An O atom (bonded to 5 Zn; to 4 Zn without the defect; 2.53 Å from the defect) at an O vacancy with one H 2.2 Å away (charge -1; as H on metal; the missing O was bonded to 1 In and 3 Zn; the metals nearest to the vacant site are Zn at 1.6 Å, In at 1.9 Å, Zn at 2.1 Å, Zn at 2.2 Å and Zn at 3.2 Å) in amorphous In-Zn oxide (In:Zn = 1:3) was studied in r2SCAN meta-GGA (remark: not checked against measurements; a learned potential made the glass; the structure isn't a minimum in HSE06; it may ionize in a larger cell; metals trap two of the electrons, and in HSE06 such forms are almost never as stable as charge +1; without the cell's charged background, about 0.2 eV higher per unit of positive charge; with the core hole its sign may differ), where its O 1s XPS binding energy shift (initial-state approximation) referenced to the mean of all O sites in the defect-free film equals 0.39 eV and its O 1s BE shift (initial state only, same atom, defective minus pristine) equals 0.22 eV.
A Ga atom (neighbours O at 1.93, 1.98, 2.00, 2.08 and 2.18 Å; H at 1.63 Å; nearest metal In at 3.12 Å; 1.63 Å from the defect) at interstitial H (charge -1; as H on metal; nearest metals Ga at 1.6 Å, Ga at 1.6 Å, Ga at 2.5 Å, Ga at 3.1 Å and Ga at 3.3 Å) in amorphous oxide with a metal composition of In:Ga:Zn = 1:4:1 was studied in HSE06 on r2SCAN geometries (remark: such values missed their lab check; a learned potential made the glass; usually not the lowest form at this charge; includes a lasting rearrangement of the glass), where its ⁷¹Ga NMR quadrupolar coupling parameter C_Q equals -18.0 MHz and its quadrupole asymmetry parameter η equals 0.62.
An O atom (bonded to 3 Ga; 3.53 Å from the defect) (the higher in coupling of 2 such) at interstitial H (charge -1; as a hydroxyl; nearest metals Ga at 2.4 Å, Ga at 2.6 Å, Ga at 2.7 Å, Zn at 3.0 Å and Ga at 3.2 Å) in Ga-Zn-O in the amorphous phase (Ga:Zn at. ratio 5:1) was studied in r2SCAN meta-GGA (remark: such values missed their lab check; a learned potential made the glass; metals trap two of the electrons), where its C_Q(¹⁷O) equals 6.58 MHz and its quadrupole asymmetry parameter η equals 0.21.
2H-WSe2 (P63/mmc) with Ti on 4.17% of the W sites (6.7×10²⁰ cm⁻³) (bulk layered crystal, periodic array of neutral dopants, at the undoped r2SCAN+rVV10 lattice, no spin-orbit coupling) was studied in r2SCAN on r2SCAN+rVV10 geometries (remark: the same calculation in HSE06 missed its lab check), where its optical effective mass of the undoped host at the same hole concentration in the rigid-band approximation equals 0.869 m0 and its ħω_p (unscreened, undoped host in the RBA, equal hole density) equals 1.46 eV.
Within PBEsol on r2SCAN geometries, an yttrium atom occupying a nickel lattice site in dinickel silicide (Pnma) (the lowest of the inequivalent sites) (remark: not checked against measurements) is found to have a solution energy of Y relative to bulk Y and bulk Ni of 2.14 eV.
A loss peak (mostly the antisymmetric deformation of CH3 bonded to Si) in the infrared difference spectrum (after less before, reacting groups only, field normal to the surface, 20 cm-1 line width) of the step O-SiMe3* + SiCl4 → O-SiCl3* + SiMe3Cl (earlier: SiMe3(NMe2) binds at O-H and loses NMe2 as HNMe2) on α-cristobalite SiO2(101) with 4.9 single silanols per nm² (1.6 nm² cell) was studied in r2SCAN+rVV10 (remark: not checked against measurements; the product may have lower forms), where its decrease in IR intensity per cell (single-line equivalent, matched by peak height) equals 7.2 km/mol.
An O atom (bonded to 3 In and 1 Zn; 3.84 Å from the defect) at interstitial H (charge -1; as a hydroxyl; nearest metals In at 2.6 Å, In at 2.7 Å, In at 2.7 Å, In at 3.0 Å and In at 3.1 Å) in In-Zn-O in the amorphous phase (In:Zn at. ratio 5:1) was studied in r2SCAN meta-GGA (remark: such values missed their lab check; a learned potential made the glass; it may ionize in a larger cell; metals trap two of the electrons, and in HSE06 such forms are almost never as stable as charge +1; includes a lasting rearrangement of the glass), where its C_Q(¹⁷O) equals -2.49 MHz and its quadrupole asymmetry parameter η equals 0.83.
Within r2SCAN+rVV10//rev-vdW-DF2, RuH2(PF3)3 adsorbed on Al/Ru-terminated RuAl(110) (remark: the same calculation in rev-vdW-DF2 missed its lab check; some starts fell apart, so it may be short-lived; the slab's lower magnetic state isn't used) is found to have a formation energy referenced to solid Ru and gas-phase HF, PH3 and H2 of -9.47 eV.
Within RPBE//rev-vdW-DF2, the splitting of adsorbed TaI2 into adsorbed TaI and one iodine adatom on Al-terminated Al3Ta(110) with aluminum predeposited at an areal density of 17.2 atoms/nm² (1.4 nm² cell) (remark: this method puts whole depositions too far uphill; the surface itself rearranges; an adsorbed state may be short-lived; the products may have a lower form, or attract) is found to have an energy change of the surface reaction, each species adsorbed on its own of 0.27 eV.
Within r2SCAN+rVV10, a surface Si atom (bonded to O and 2 Si, and to C of the adsorbate; 1.4 Å below the adsorbate-free surface's top heavy atom) beside reacted C2H2 (inserted into a surface Si-Si bond) on Si(100)-(2×1), with one OH and one H on each dimer, and every OH on the same side of the row (coverage 0.85 per nm²) (remark: the surface is metastable, as it has a lower form; other products may be lower) is found to have a silicon–oxygen bond length of 1.67 angstrom, a bond length d(Si-Si) of 2.36 angstrom and a surface–adsorbate Si–C bond length of 1.87 angstrom.
single-layer CuScP2Se6 with the CuInP2S6 structure (in a form with no polar shift, on its own relaxed lattice) was studied in DFT-LDA (remark: not checked against measurements; it has no polar well), where its relative energy with respect to the polar structure equals 0.0 meV per 10-atom cell.
A C atom (bonded to 2 O, and to N and 2 Ta of the surface) of intact adsorbed CO2 on clean, distorted cubic TaN(100) surface (coverage 0.65 per nm²) was studied in RPBE ΔSCF on r2SCAN+rVV10 geometries (remark: not checked against measurements; the thin slab distorts; the surface is metastable, as it has a lower form; the slab is probably too thin, so it may be 0.4 eV off; a bond of the surface opens), where its XPS chemical shift of C 1s vs. C bonded to 2 O in CO2(g) (adsorbate-free surface work function added) equals -7.05 eV.
Within HSE06 hybrid DFT, a tellurium atom occupying an arsenic lattice site neighboring a vacancy on the arsenic sublattice in ZB gallium(III) arsenide (net spin 1 μB at charge +1 and 0 μB at charge 0) (remark: one charge is never the lowest (negative U)) is found to have a trap level Et − Ev (+/0) of 0.36 eV and a trap depth Ec − Et (+/0) of 0.99 eV.
Within HSE06 on r2SCAN geometries, Te-site-doped ZnTe (F-43m) with 5.6×10²⁰ Br atoms per cm³ (3.12% of that sublattice) (periodic array of neutral dopants, at the undoped r2SCAN+rVV10 lattice, no spin-orbit coupling) (remark: not checked against measurements) is found to have a conduction band energy at the L point with respect to the CBM in the pristine host of 0.396 eV and a doping shift ΔEL − ΔEc of the CB valley at L relative to the band edge of 0.193 eV.
Within HSE06 on r2SCAN geometries, InAlP2 (space group P-4m2) with 12.5% of the Al atoms replaced by Cd (1.4×10²¹ cm⁻³) (ordered alloy, periodic array of neutral dopants, at the undoped r2SCAN lattice, no spin-orbit coupling) (remark: not checked against measurements) is found to have a scattering potential of the dopant for valence band holes (product of cell volume and r.m.s. matrix element, wave vector change 0.78 Å⁻¹, 0.21 eV from the band edge) of 66 eV Å³.
boron monophosphide (F-43m) (in shear on (111) along [-1-12], other stresses relaxed) was studied in r2SCAN meta-GGA, where its lowest Christoffel eigenvalue ρv² over all propagation directions at 24.5% shear strain equals 30.5 GPa.